r2SCAN, averaged at 300 K predicts that SnGeO3 (space group C2/m) has a mean hole effective mass mh* of 0.67 m_0. HSE06 hybrid DFT gives TiSnOF4 (space group P4) a calculated Eg^dir of 4.81 eV.